When Mg-doped, O-deficient tetragonal Hf0.25Zr0.75O2 (P42/nmc) with Mg on 6.25% of cation sites and compensating vacancies on 3.12% of O sites (relaxed lattice parameters and positions (zero stress), one Zr23Hf7Mg2O62 SQS, no configurational averaging) is calculated with LDA (remark: not checked against measurements), the smallest of the three pseudocubic lattice parameters is 5.023 Å, the length of the middle pseudocubic axis is 5.028 Å and the max(a_pc, b_pc, c_pc) is 5.086 Å.
We ran r²SCAN on polar orthorhombic (Pca21) ZrO2 with N on 3.12% of the anion sites and compensating vacancies on 1.56% of the O sites (clamped to the polar phase's (001) plane at 0% biaxial strain, in its own lowest orientation, Zr32O61N2 cell) (remark: not checked against measurements) and found that its smallest of the three pseudocubic lattice parameters is 5.075 Å, its length of the middle pseudocubic axis is 5.115 Å and its max(a_pc, b_pc, c_pc) is 5.281 Å.
We ran LDA on tin-doped tetragonal-phase ZrO2 (P42/nmc), doping level 6.25% of cation sites (film constrained in plane to the (111) net of the polar phase, biaxially strained by +2%, own lowest-energy orientation, alloy modeled by one Zr30Sn2O64 SQS) (remark: not checked against measurements; the tetragonal cell is distorted, and is tetragonal only on average) and found that its smallest of the three pseudocubic lattice parameters is 5.064 Å, its length of the middle pseudocubic axis is 5.069 Å and its max(a_pc, b_pc, c_pc) is 5.185 Å.
When monoclinic (P21/c) ZrO2 with Ca on 3.12% of the cation sites and W on 3.12% of the cation sites (stress-free, one quasi-random Zr30CaWO64 cell) is calculated with HSE06 (remark: not checked against measurements), the smallest of the three pseudocubic lattice parameters is 5.155 Å, the length of the middle pseudocubic axis is 5.197 Å and the max(a_pc, b_pc, c_pc) is 5.328 Å.
When polar orthorhombic (Pca21) HfO2 with Y on 12.5% of the cation sites and compensating vacancies on 3.12% of the O sites (clamped to the polar phase's (111) plane at +2% biaxial strain, in its own lowest orientation, one quasi-random Hf28Y4O62 cell) is calculated with PBEsol (remark: not checked against measurements), the smallest of the three pseudocubic lattice parameters is 5.102 Å, the length of the middle pseudocubic axis is 5.130 Å and the max(a_pc, b_pc, c_pc) is 5.266 Å.
When the polar Pca2₁ phase of Hf0.5Zr0.5O2 with 6.25 cat.% Sn (film constrained in plane to the (001) net of the polar phase, biaxially strained by 0%, own lowest-energy orientation, alloy modeled by one Hf15Zr15Sn2O64 SQS) is calculated with LDA (remark: not checked against measurements), the smallest of the three pseudocubic lattice parameters is 4.996 Å, the length of the middle pseudocubic axis is 5.016 Å and the max(a_pc, b_pc, c_pc) is 5.201 Å.
We ran LDA on antipolar orthorhombic (Pbca) Hf0.5Zr0.5O2 with Al on 6.25% of the cation sites and Ta on 6.25% of the cation sites (clamped to the polar phase's (001) plane at -2% biaxial strain, in its own lowest orientation, one quasi-random Hf14Zr14Al2Ta2O64 cell) (remark: not checked against measurements) and found that its smallest of the three pseudocubic lattice parameters is 4.859 Å, its length of the middle pseudocubic axis is 5.089 Å and its max(a_pc, b_pc, c_pc) is 5.163 Å.
When antipolar Pbca-HfO2 with 6.25% of the host cations replaced by scandium and 1.56% of the oxygen sites left vacant to compensate (film constrained in plane to the (001) net of the polar phase, biaxially strained by +2%, own lowest-energy orientation, alloy modeled by one Hf30Sc2O63 SQS) is calculated with r²SCAN (remark: not checked against measurements), the smallest of the three pseudocubic lattice parameters is 4.938 Å, the length of the middle pseudocubic axis is 5.130 Å and the max(a_pc, b_pc, c_pc) is 5.345 Å.
When antipolar orthorhombic (Pbca) HfO2 with Y on 6.25% of the cation sites and Mo on 3.12% of the cation sites (stress-free, one quasi-random Hf29Y2MoO64 cell) is calculated with PBEsol (remark: not checked against measurements), the smallest of the three pseudocubic lattice parameters is 5.005 Å, the length of the middle pseudocubic axis is 5.060 Å and the max(a_pc, b_pc, c_pc) is 5.226 Å.
When m-phase HfO2 (P21/c) containing aluminum at 9.38% and vanadium at 9.38% of all cations (relaxed lattice parameters and positions (zero stress), one Hf26Al3V3O64 SQS, no configurational averaging) is calculated with PBEsol (remark: not checked against measurements), the smallest of the three pseudocubic lattice parameters is 5.056 Å, the length of the middle pseudocubic axis is 5.061 Å and the max(a_pc, b_pc, c_pc) is 5.307 Å.
When antipolar orthorhombic Hf0.5Zr0.5O2 (Pbca) with 6.25% of the cations replaced by Al and 3.12% of the anions by Cl (relaxed lattice parameters and positions (zero stress), one Hf15Zr15Al2O62Cl2 SQS, no configurational averaging) is calculated with LDA (remark: not checked against measurements), the smallest of the three pseudocubic lattice parameters is 4.962 Å, the length of the middle pseudocubic axis is 5.027 Å and the max(a_pc, b_pc, c_pc) is 5.217 Å.
When antipolar Pbca-HfO2 with 6.25% of the host cations replaced by erbium and 1.56% of the oxygen sites left vacant to compensate (film constrained in plane to the (001) net of the polar phase, biaxially strained by +2%, own lowest-energy orientation, alloy modeled by one Hf30Er2O63 SQS) is calculated with PBEsol (remark: not checked against measurements), the smallest of the three pseudocubic lattice parameters is 4.945 Å, the length of the middle pseudocubic axis is 5.132 Å and the max(a_pc, b_pc, c_pc) is 5.345 Å.
We ran r²SCAN on the antipolar Pbca phase of ZrO2 with Si and Ti substituted on 3.12% and 3.12% of the cation sites, respectively (relaxed lattice parameters and positions (zero stress), one Zr30SiTiO64 SQS, no configurational averaging) (remark: not checked against measurements) and found that its smallest of the three pseudocubic lattice parameters is 5.025 Å, its length of the middle pseudocubic axis is 5.089 Å and its max(a_pc, b_pc, c_pc) is 5.241 Å.
We ran r²SCAN+rVV10 on antipolar orthorhombic (Pbca) HfO2 with Lu on 6.25% of the cation sites and compensating vacancies on 1.56% of the O sites (clamped to the polar phase's (001) plane at 0% biaxial strain, in its own lowest orientation, one quasi-random Hf30Lu2O63 cell) (remark: not checked against measurements) and found that its smallest of the three pseudocubic lattice parameters is 5.029 Å, its length of the middle pseudocubic axis is 5.059 Å and its max(a_pc, b_pc, c_pc) is 5.238 Å.
When tetragonal P42/nmc HfO2 co-doped with Al on 3.12% of cation sites and H on 1.56% of anion sites (relaxed lattice parameters and positions (zero stress), one Hf31AlO63H SQS, no configurational averaging) is calculated with PBEsol (remark: not checked against measurements; the tetragonal cell is distorted, and is tetragonal only on average), the smallest of the three pseudocubic lattice parameters is 5.041 Å, the length of the middle pseudocubic axis is 5.067 Å and the max(a_pc, b_pc, c_pc) is 5.189 Å.
When non-polar orthorhombic (Pbcn) Hf0.75Zr0.25O2 with Mg on 6.25% of the cation sites and compensating vacancies on 3.12% of the O sites (stress-free, one quasi-random Hf23Zr7Mg2O62 cell) is calculated with r²SCAN (remark: not checked against measurements), the smallest of the three pseudocubic lattice parameters is 4.925 Å, the length of the middle pseudocubic axis is 5.228 Å and the max(a_pc, b_pc, c_pc) is 5.711 Å.